At the r2SCAN level, a Si dangling bond (backed by two Si and one Ge, a model of the Pb1 centre) near the interface of SiO2 on Si0.75Ge0.25(001) pseudomorphic to Si (1.0 Å into the Si0.75Ge0.25 from interface 1, total charge 0, reaction: Si-H → bare Si + H on a nearby anion) (remark: one path at one site in one model; only H's modes are counted, with one too many at the saddle; the same calculation in HSE06 missed its lab check) shows a forward-barrier shift from zero-point motion with hydrogen of 0.061 eV, a change in forward barrier height due to zero-point energy, deuterated of 0.043 eV, a zero-point energy correction to the reverse barrier for hydrogen of -0.028 eV, a ZPVE correction to the reverse reaction barrier with D of -0.019 eV, a ZPE correction to the reaction energy (H) of 0.088 eV and a zero-point vibrational energy (ZPVE) correction to the energy of reaction, deuterium case of 0.062 eV.